Simulation summary

## Cu (copper) [#225], Co_Cu–Co_Cu defect pair, periodic simulation cell of 108 sites
r2SCAN results
d(Co–Co) in the lowest-energy structure found: 2.52 Å